1. ScCuTe2 (space group P-421m): r2SCAN+rVV10 conduction-band effective mass parallel to the ab plane 1.1 mₑ, electron effective mass m_e* along the c direction 0.45 mₑ
2. C32H36AsClNO4Rh (space group P1): r2SCAN+rVV10 m_e* at 15° from [10−1] 7.2 mₑ, m_e* at 12° from [1−11] 14 mₑ, m_e* at 18° from [011] 34 mₑ
3. PaScCd2O6 (space group R3): r²SCAN conduction-band effective mass parallel to the ab plane 0.52 mₑ, electron effective mass m_e* along the c direction 0.57 mₑ
4. CuNa2P4O12 (space group C2/c): r²SCAN electron effective mass along the b axis 16 mₑ, electron effective mass along a 31 mₑ
5. BaBiAlO4 (space group P21/m): r²SCAN electron effective mass along a 0.50 mₑ, electron effective mass along the b axis 0.83 mₑ, electron effective mass perpendicular to the ab plane 9.5 mₑ
6. C12H10ClNO2Ru (space group P-1): r2SCAN+rVV10 m_e* at 15° from [10−1] 4.0 mₑ, m_e* at 15° from [1−11] 5.3 mₑ, m_e* at 13° from [110] 9.6 mₑ
7. CuAu-ordered AlCuS2: r²SCAN conduction-band effective mass parallel to the ab plane 0.25 mₑ, electron effective mass m_e* along the c direction 0.35 mₑ [experiment: AlCuS2 (I-42d): electron mass 0.12 m_e (single crystal, exciton reflectivity analysis)]
8. Mn2SiP4O14 (space group C2/c): r2SCAN+U effective mass of electrons at an angle of 10° to the crystallographic c axis 0.50 mₑ, CB effective mass m_e* at 10° from the a* direction 0.51 mₑ, electron effective mass along the b axis 0.53 mₑ